cubic ZnS
functional: a model fitted to full electron-phonon transport (PBEsol, on bands fitted to HSE06's)
peak directionally averaged thermoelectric power factor for electrons, predicted by a model fit to full matrix elements: 4.3 μW/(cm K²)

InYN2 in #51
functional: a model fitted to full electron-phonon transport (PBEsol, on bands fitted to HSE06's)
peak directionally averaged thermoelectric power factor for electrons, predicted by a model fit to full matrix elements: 4.8 μW/(cm K²)

Si2BP in #122
functional: a model fitted to full electron-phonon transport (PBEsol, on bands fitted to HSE06's)
peak directionally averaged thermoelectric power factor for electrons, predicted by a model fit to full matrix elements: 51 μW/(cm K²)

CsBaBr3 in R3c
functional: a model fitted to full electron-phonon transport (PBEsol, on bands fitted to HSE06's)
peak directionally averaged thermoelectric power factor for electrons, predicted by a model fit to full matrix elements: 1.4 μW/(cm K²)

Al2ZnGeN4 in #31, carriers: both
functional: a model fitted to full electron-phonon transport (PBEsol, on bands fitted to HSE06's)
peak directionally averaged thermoelectric power factor for electrons, predicted by a model fit to full matrix elements: 14 μW/(cm K²)
peak directionally averaged thermoelectric power factor for holes, predicted by a model fit to full matrix elements: 15 μW/(cm K²)

SrAs2O6 in P-31m
functional: a model fitted to full electron-phonon transport (PBEsol, on bands fitted to HSE06's)
peak directionally averaged thermoelectric power factor for electrons, predicted by a model fit to full matrix elements: 2.4 μW/(cm K²)

Ag2WS4 in I-42m
functional: a model fitted to full electron-phonon transport (PBEsol, on bands fitted to HSE06's, with spin-orbit coupling)
peak directionally averaged thermoelectric power factor for electrons, predicted by a model fit to full matrix elements: 8.7 μW/(cm K²)

TbRb5O4 in #59
functional: a model fitted to full electron-phonon transport (PBEsol, on bands fitted to HSE06's)
peak directionally averaged thermoelectric power factor for electrons, predicted by a model fit to full matrix elements: 1.4 μW/(cm K²)